At the HSE level, the ($\mathrm{O_{N}}$ + $\mathrm{Vac_{N}}$) complex in cubic BN (charge +1, spin 1/2, about Cs symmetry, nucleus: B with 2 N at 1.56 Å and 1 B at 1.93 Å, with the most spin) (remark: this charge is never the stable one; in a test radical the isotropic part was over 25% off the all-electron value) shows an isotropic ¹¹B hyperfine coupling a of 23.3 MHz and an axial ¹¹B hyperfine coupling b (A∥ = a + 2b) of 29.1 MHz.
At the DD-PBE0 on HSE06 geometries level, the ($\mathrm{B_{Al}}$ + $\mathrm{N_{i}}$) complex in wurtzite AlN in P6$_3$mc (charge 0, spin 1/2, about Cs symmetry, nucleus: B with 4 N at 1.51 to 1.64 Å, part of the defect, 1.51 Å from the atom with the most spin) shows an isotropic ¹¹B hyperfine coupling a of -18.2 MHz, an axial ¹¹B hyperfine coupling b (A∥ = a + 2b) of 2.51 MHz, a quadrupole coupling eQVzz/h of ¹¹B of -0.47 MHz and a net spin on the atom (in its Voronoi cell) of -0.002 electrons.